cubic PtAl(100)/tetragonal RuIn3(001) stack / r2SCAN+rVV10 / shortest distance across: 2.61 Å / interface dipole: 0.39 eV
trigonal TiTe2(0001)/tetragonal Ti4O5(101) stack / r2SCAN+rVV10 / work of separation: 1.87 J/m² / shortest distance across: 2.67 Å / contact potential: 1.65 eV
cubic AlAs(110) on top of tetragonal ZnGeAs2(110), lattice match 4 / r2SCAN+rVV10 with HSE06 band edges (remark: this method missed its lab check) / valence offset (film less substrate): -0.64 eV / conduction offset (film less substrate): 0.31 eV
fergusonite GdNbO4(010) on top of monoclinic Ta2O5(111) / r2SCAN+rVV10 with HSE06 band edges (remark: 4f levels left out) / valence offset (film less substrate): -0.11 eV / conduction offset (film less substrate): 0.39 eV